Computed values

Compound & Functional & Remark & Specific resistance [fΩ m²] & Average probability of electron reflection [%] & Ballistic Landauer conductance per unit area [×10¹⁵ S/m²] \\
\hline
Σ97 (978)[11-2] symmetric tilt grain boundary in bcc Ta & PBEsol + Landauer transport & the same calculation in r2SCAN missed its lab check; may depend on the cell's size & 0.841 & 59.8 & 0.7102 \\
the Σ3 (110) twist grain boundary in fcc Au & PBEsol+SOC + Landauer transport & the same calculation in r2SCAN missed its lab check & 0.349 & 23.8 & 0.6838 \\
Σ3 (112)[1-10] symmetric tilt grain boundary in rock-salt HfN & PBEsol+SOC + Landauer transport & the same calculation in r2SCAN missed its lab check on pure metals' clean boundaries & 2.13 & 70.7 & 0.3321 \\